Computed values

- surface-fluorinated monoclinic ZrO2(-111) (F coverage: 18.0 atoms/nm²), reaction Zr(SCH3)2* + F* + CH3SH(g) → Zr(SCH3)3* + HF(g) at a top Zr atom (originally bonded to 6 F; already out on the surface, 6.4 Å from its lattice site), with surface reconstruction, 1.33 nm² surface cell: rev-vdW-DF2//r2SCAN+rVV10 (remark: not checked against measurements; a state may be metastable; includes a rearrangement of the surface; the surface has many rebuilt forms, and lower ones may exist; the surface is metastable, as it has a lower form) reaction energy ΔE for taking up the ligand 0.78 eV